[r2SCAN+rVV10] ZrO₂:Ce (Pca2₁, Ce on 6.25% of cation sites), (001) layer biaxially strained by -1%, one Zr₃₀Ce₂O₆₄ quasirandom cell, no configurational averaging (remark: not checked against measurements): one third of the trace of the static dielectric tensor at fixed strain = 25.4, εzz^S (static, z along the film normal) = 28.2, tr(ε∞)/3 = 5.19, εa at fixed strain (static, long axis) = 21.6, ε22(0), electronic plus ionic, at fixed strain = 26.4, κ along the polar axis c (static, fixed strain) = 28.2
[LDA] strontium-doped ZrO₂ in the polar Pca2_1 phase, Sr on 3.12% of cation sites with compensating V_O on 1.56% of O sites, (001) layer biaxially strained by -2%, one Zr₃₁SrO₆₃ quasirandom cell, no configurational averaging (remark: not checked against measurements): one third of the trace of the static dielectric tensor at fixed strain = 23.6, εzz^S (static, z along the film normal) = 26.7, tr(ε∞)/3 = 5.44, εa at fixed strain (static, long axis) = 20.0, ε22(0), electronic plus ionic, at fixed strain = 24.0, κ along the polar axis c (static, fixed strain) = 26.7